* orthorhombic-II zirconium dioxide: an independent-particle absorption spectrum (r2SCAN, shifted to G0W0's gap) theoretical absorption onset offset E_onset − E_g 0.93 eV, refractive-index anisotropy at 230 nm 0.076, real refractive index (230 nm) 2.74 [lab value: ZrO2 (baddeleyite, P21/c): size of the birefringence 0.07 (single crystal, at 589 nm); ZrO2 (cubic, Fm-3m): refractive index 2.18 (single crystal, at 589 nm, synthetic gem cubic zirconia)]
* Po2Te (space group C2): r2SCAN D_calc 8.03 g/cm^3, energy above the lowest-energy combination of other phases -15 meV/atom, cohesive energy 2.24 eV per atom